DFT results

At the HSE06 on r2SCAN geometries level, an O atom (bonded to 3 In; 2.42 Å from the defect) at interstitial H (charge +1; as a hydroxyl; nearest metals In at 2.5 Å, In at 2.6 Å, In at 2.7 Å, In at 2.8 Å and In at 3.0 Å) in amorphous In2O3 (remark: such values missed their lab check; a learned potential made the glass) shows a C_Q(¹⁷O) of 5.47 MHz. According to r2SCAN+rVV10, a zero-bias junction of FE HfO2(111) (Pca2_1) with Mo-terminated MoN(0001) on both sides (6 cation planes thick, NiAs-type MoN strained to fit the film, abrupt single-domain model, polarization counted from cubic fluorite, planes counted from the interface that the polarization points away from) (remark: not checked against measurements; the electrode is strained by up to 5.9%) has a layer-projected DOS at the Fermi energy, cation layer 1 of 0.048 per eV per cation, a layer-projected DOS at the Fermi energy, cation layer 2 of 0.0025 per eV per cation, a layer-projected DOS at the Fermi energy, cation layer 3 of 0.00015 per eV per cation, a layer-projected DOS at the Fermi energy, cation layer 4 of 0.00030 per eV per cation, a layer-projected DOS at the Fermi energy, cation layer 5 of 0.0061 per eV per cation and a layer-projected DOS at the Fermi energy, cation layer 6 of 0.13 per eV per cation. According to ωB97M(2) with measured sublimation enthalpies, the reaction Ru(PhEt)(chd)(g) + 8 O2(g) → Ru(s) + C6H6(g) + 8 CO2(g) + 6 H2(g) (PhEt: ethylbenzene, chd: 1,3-cyclohexadiene) (remark: the same calculation in ωB97M-V missed its lab check) has a reaction enthalpy at 298 K of -32.70 eV. At the HSE06-D3(BJ)//r2SCAN+rVV10 level, the reaction Ga(C2H5)2* → GaC2H5* + H* + C2H4(g) (β-hydride elimination; the group's β H atom goes to a surface Si atom that is three or more bonds from its site) at the two atoms of one dimer (Si-Ga(C2H5)2 and Si-H) on otherwise adsorbate-free Si(001)-(2×1) (2.36 nm² cell) (remark: not checked against measurements; the surface rearranged as it relaxed) shows an activation energy from the start of the reaction path of 0.59 eV and a reverse barrier from the adsorbed products of 0.85 eV. According to HSE06 on r2SCAN geometries, an O atom (bonded to 2 In and 2 Zn; 2.77 Å from the defect) at interstitial H (charge -1; as H on metal; nearest metals In at 1.9 Å, In at 1.9 Å, In at 3.1 Å, Zn at 3.1 Å and Zn at 3.2 Å) in amorphous In-Zn oxide (In:Zn = 1:2) (remark: such values missed their lab check; a learned potential made the glass; usually not the lowest form at this charge) has a C_Q(¹⁷O) of 2.90 MHz. At the PBE0-D3(BJ)/SMD//B3LYP-D4 level, the aqueous reaction HF + H10N6Si4 (SMILES N1[SiH]2N[SiH]3N[SiH]1N[SiH](N2)N3) → H11FN6Si4 (SMILES N[SiH]1N[SiH]2N[SiH](F)N[SiH](N1)N2) (undissociated molecules at 1 mol/L in pure water, no explicit solvent) (remark: checked against only a few measurements; the continuum hydrates HF too weakly) shows a Gibbs free energy of reaction at 25 °C of -134.1 kJ mol⁻¹. According to DD-PBE0 on HSE06 geometries, Fe on Hf's site in HfZrO4 (Pc) (polar orthorhombic phase, Hf and Zr in alternate (001) planes, charge +2, spin 2, about C1 symmetry) (remark: a lower, rearranged state exists; the ground state is unsure) has a N↑ − N↓ summed over all Fe atoms of 2.66 electrons, a N↑ − N↓ summed over all Hf atoms of 0.00 electrons, a N↑ − N↓ summed over all O atoms of 1.34 electrons and a N↑ − N↓ summed over all Zr atoms of 0.01 electrons. At the harmonic transition-state theory on optB88-vdW//rev-vdW-DF2 level, CCHCCHO* → CCHO* + CHC* on Mo(321) (remark: the same calculation in rev-vdW-DF2 missed its lab check on barriers) shows a log10(kf/s⁻¹) at 200 °C of 7.0, a log10(kf/s⁻¹) at 300 °C of 8.1, a log10(kf/s⁻¹) at 400 °C of 8.9 and a log10 of the reverse rate constant in s⁻¹ at 300 °C, per site at unit coverages of 1.9. According to rev-vdW-DF2//r2SCAN+rVV10, SO2 on clean monoclinic HfO2(-111) (coverage 0.76 per nm², intact) (remark: not checked against measurements) has an adsorption energy (negative if bound) of -2.00 eV. According to r²SCAN, a Ga atom (with a share of the trapped electrons; neighbours O at 1.84, 1.88 and 1.97 Å; nearest metal Zn at 2.52 Å; 1.47 Å from the defect) at an O vacancy (charge 0; the missing O was bonded to 1 Ga and 2 Zn; nearest metals Ga at 1.5 Å, Zn at 1.7 Å, Zn at 1.9 Å, Ga at 2.7 Å and Ga at 2.7 Å) in a-InGaZnO4 cooled at a rate of 270 × 10¹² K/s (remark: a learned potential made the glass; includes a lasting rearrangement of the glass) has an increase in s-electron count within the atomic sphere relative to the same atom without the defect of 0.08. According to optB88-vdW//rev-vdW-DF2, HCO adspecies on the Al termination of Al3Ti(110) (remark: the same calculation in rev-vdW-DF2 missed its lab check) has a formation energy (gas-phase references: CH4, H2O, H2) of 1.23 eV. According to RPBE on r2SCAN+rVV10 geometries, a shorted MIM capacitor with a wurtzite AlN(0001) dielectric and Rh(111) electrodes (8 cation planes thick, fcc Rh strained to fit the film, abrupt single-domain model) (remark: the same calculation in HSE06 missed its lab check) has an EC − EF at the interface that the polarisation points away from of 2.94 eV, a Φn (P pointing toward the interface) of 2.88 eV, a p-type SBH (polarization away from the interface) of 1.40 eV and a p-type SBH (polarization into the interface) of 1.46 eV. At the ωB97M-V//ωB97X-D3(BJ) level, CO neutral loss (Ir(SiH3)(CO)⁻ → Ir(SiH3)⁻, gas phase) (remark: not checked against measurements; includes a large, rough spin-orbit shift) shows an energy of dissociation at 0 K of 2.59 eV. According to rev-vdW-DF2//r2SCAN+rVV10, the reaction 1/2 S2(g) → S(surface) on S-covered Cu(111) at a coverage of 6.1 S atoms/nm², starting from the clean surface (0.66 nm² cell) (remark: r2SCAN+rVV10 missed its lab check) has an integral reaction energy at this coverage, averaged from zero coverage of -1.91 eV and an average reaction energy from 4.6 per nm² to this coverage of -1.72 eV. At the PBE0-D3(BJ)//ωB97X-D3(BJ) level, the gas-phase dissociation Nb(OEt) → Nb + OEt (remark: not checked against measurements; a structure keeps a stray imaginary mode) shows a bond strength (BDE, 0 K) of 4.01 eV. At the PBEsol level, wurtzite GaN with Li on 2.08% of the cation sites and Si on 4.17% of the cation sites (stress-free, one quasi-random Ga45Si2LiN48 cell) (remark: not checked against measurements) shows a static dielectric tensor component ε11 = ε22 at constant strain (3 ∥ c) of 10.17 and a static dielectric constant along c at fixed strain of 11.28.